{"formula": "B2 PdAl", "sg": "Pm-3m", "case": "biaxially strained by -1.2% in the (001) plane", "xc": "SG4", "remark": "doubtful: the k-mesh, or the interpolation on it, may be too coarse", "E_strained − E_unstrained [meV/atom]": 0.705, "average in-plane stress (σxx + σyy)/2 (tensile > 0) [GPa]": -1.232}
{"formula": "orthorhombic ordered Sn₀.₁₂₅Si₀.₈₇₅", "sg": "Amm2", "case": "uniaxial strain ε = +2.25% along [001]", "xc": "r2SCAN", "E_strained − E_unstrained [meV/atom]": 4.057, "axial stress under uniaxial loading (tensile positive) [GPa]": 2.707}
{"formula": "delafossite AgAlO₂", "sg": "R-3m", "case": "biaxially strained by +0.8% in the (10-10) plane", "xc": "r2SCAN", "E_strained − E_unstrained [meV/atom]": 1.889, "average in-plane stress (σxx + σyy)/2 (tensile > 0) [GPa]": 3.378}
{"formula": "tetragonal AgZn₂GaSe₄", "sg": "I-42m", "case": "uniaxial strain ε = -2.4% along [110]", "xc": "PET-OMat-S+D3(BJ) (machine-learned potential)", "E_strained − E_unstrained [meV/atom]": 2.699, "axial stress under uniaxial loading (tensile positive) [GPa]": -1.494}
{"formula": "rhombohedral KIrS₂", "sg": "R3m", "case": "uniaxial strain ε = +3% along [0001]", "xc": "SCAN", "E_strained − E_unstrained [meV/atom]": 4.699, "axial stress under uniaxial loading (tensile positive) [GPa]": 2.579}
{"formula": "antiperovskite Sc₃InN", "sg": "Pm-3m", "case": "uniaxial strain ε = -2% along [111]", "xc": "PET-MAD-S 1.6 (machine-learned potential)", "E_strained − E_unstrained [meV/atom]": 4.099, "axial stress under uniaxial loading (tensile positive) [GPa]": -3.791}
{"formula": "Ca2LaNbO6", "sg": "R3", "case": "+2% biaxial strain in the (0001) plane", "xc": "r²SCAN+rVV10", "E_strained − E_unstrained [meV/atom]": 8.786, "average in-plane stress (σxx + σyy)/2 (tensile > 0) [GPa]": 4.885}
{"formula": "triclinic SrCu₂SiS₃Se", "sg": "P1", "case": "biaxially strained by -0.8% in the (001) plane", "xc": "PET-OMat-S (machine-learned potential)", "E_strained − E_unstrained [meV/atom]": 1.002, "average in-plane stress (σxx + σyy)/2 (tensile > 0) [GPa]": -0.931}
{"formula": "hexagonal ordered W₀.₅Mo₀.₅S₂", "sg": "P-6m2", "case": "biaxially strained by +3% in the (0001) plane", "xc": "vdW-DF3-opt2", "E_strained − E_unstrained [meV/atom]": 26.21, "average in-plane stress (σxx + σyy)/2 (tensile > 0) [GPa]": 7.708}
{"formula": "BeHg3S2Se2", "sg": "Fmm2", "case": "-2% biaxial strain in the (001) plane", "xc": "SevenNet-0+D3(BJ) (machine-learned potential)", "E_strained − E_unstrained [meV/atom]": 3.111, "average in-plane stress (σxx + σyy)/2 (tensile > 0) [GPa]": -1.072}
{"formula": "scheelite-type CaMoO₄", "case": "+1% (110) biaxial strain, out-of-plane dimension fixed", "xc": "PBEsol", "E_strained − E_unstrained [meV/atom]": 1.424, "average in-plane stress (σxx + σyy)/2 (tensile > 0) [GPa]": 1.742}
{"formula": "orthorhombic Sn₂Si₂CGe₃", "sg": "Amm2", "case": "uniaxial strain ε = -1.5% along [001]", "xc": "HSE06", "E_strained − E_unstrained [meV/atom]": 1.513, "axial stress under uniaxial loading (tensile positive) [GPa]": -1.502}
{"formula": "rhombohedral Sc₂ZnAl₃", "sg": "R-3m", "case": "biaxially strained by +1.5% in the (0001) plane", "xc": "PET-OMat-S (machine-learned potential)", "E_strained − E_unstrained [meV/atom]": 4.470, "average in-plane stress (σxx + σyy)/2 (tensile > 0) [GPa]": 2.605}
{"formula": "monoclinic BaHfP₂O₈", "sg": "C2/m", "case": "uniaxial strain ε = +0.75% along [001]", "xc": "PBEsol", "E_strained − E_unstrained [meV/atom]": 0.231, "axial stress under uniaxial loading (tensile positive) [GPa]": 0.666}
{"formula": "trigonal AgAlSe₂", "sg": "P3m1", "case": "biaxially strained by -0.5% in the (0001) plane", "xc": "LDA", "E_strained − E_unstrained [meV/atom]": 0.437, "average in-plane stress (σxx + σyy)/2 (tensile > 0) [GPa]": -0.646}
{"formula": "orthorhombic CN", "sg": "Pnnm", "case": "uniaxial strain ε = +0.5% along [010]", "xc": "PBEsol", "E_strained − E_unstrained [meV/atom]": 0.221, "axial stress under uniaxial loading (tensile positive) [GPa]": 2.295}